Calculated properties

According to r2SCAN+rVV10, rhombohedral Y2CBr2 [R-3m, rhombohedral] has a mean on-site force constant Φii of Y of 160 N/m, a mean on-site force constant Φii of C of 123 N/m and a mean on-site force constant Φii of Br of 76 N/m.